First-principles data

Fluorine at the oxygen position paired with a hafnium vacancy defect (FO–VHf) in monoclinic hafnium oxide was studied in PBE0 (remark: the host may rearrange around F_O–v_Hf(-1); the host may rearrange around v_Hf(-2)), where its binding energy Eb (energy released on pairing) for (F_{O}–Vac_{Hf})′ from F_{O}^• + Vac_{Hf}′′ equals 1.39 eV.